{"formula": "wurtzite aluminum nitride", "case": "Zn–Be complex (Zn_Al–Be_Al), charge +1, spin 3/2, about Cs symmetry, nucleus: N with 3 Al at 1.90 to 1.93 Å and 1 Zn at 2.11 Å, 5.29 Å from the atom with the most spin", "xc": "hybrid DFT (HSE06)", "remark": "a lower, rearranged state exists; a state with opposed spins is lower; the ground state is unsure", "¹⁴N A-tensor eigenvalue of smallest magnitude [MHz]": -3.70, "intermediate-magnitude principal value of the ¹⁴N hyperfine tensor [MHz]": -4.24, "¹⁴N hyperfine A-tensor eigenvalue with the largest absolute value [MHz]": 22.3, "core contribution to A_iso(¹⁴N) [MHz]": -8.98}